First-principles data

Ge1 Ni6 Te2 in I4mm, tetragonal, S(Te) center (8-fold site), substitution level 1/8; r2SCAN+SOC (remark: doubtful: it includes the strain energy of another functional's geometry); substitution energy E_sub -0.4 eV
Pt2 Se4 Te2 V1 in C2/m, monoclinic, I(Te) center, substitution level 1/6; rVV10; substitution energy E_sub -0.2 eV
Bi3 O7 Ta1 in C222_1, orthorhombic, Mo(Ta) center, substitution level 1/4; r2SCAN+D3(BJ) (remark: doubtful: it includes the strain energy of another functional's geometry); substitution energy E_sub 3.9 eV
SnGe4 in I41/a, Ga substituting for Sn, 1 in 6; HSE06; substitution energy E_sub 0.2 eV
Sn3Pt2S10 in C2/m, Br substituting for S (site 1 of 5), 1 in 30; HSE06+D3(BJ) (remark: doubtful: it includes the strain energy of another functional's geometry); substitution energy E_sub 0.8 eV
stannite Ag2CdGeSe4, Zn(Ag) center, substitution level 1/8; HSE06 (remark: doubtful: it includes the strain energy of another functional's geometry); substitution energy E_sub -0.1 eV
Co2 P2 Ta1 in P-3m1, trigonal, Te(P) center, substitution level 1/12; PBEsol; substitution energy E_sub 3.2 eV
wurtzite-stannite Cu2CdSiS4, Se(Cu) center, substitution level 1/8; HSE06 (remark: doubtful: it includes the strain energy of another functional's geometry); substitution energy E_sub 2.9 eV
Ge1 Sc5 Te5 in P-1, triclinic, Se(Te) center (site 3 of 3), substitution level 1/15; PET-OMAD-S (machine-learned potential); substitution energy E_sub -0.7 eV
hexagonal zirconium(II) oxide, H(O) center, substitution level 1/18; BEEF-vdW (remark: doubtful: it includes the strain energy of another functional's geometry); substitution energy E_sub 5.6 eV
LaIrRhAs2 in Cmme, Si substituting for As (4-fold site), 1 in 12; r2SCAN; substitution energy E_sub -0.4 eV
ordered Cd0.25Hg0.25Zn0.5Se in P1, triclinic, Ga(Zn) center (site 2 of 2), substitution level 1/8; HSE06 (remark: doubtful: it includes the strain energy of another functional's geometry); substitution energy E_sub 1.4 eV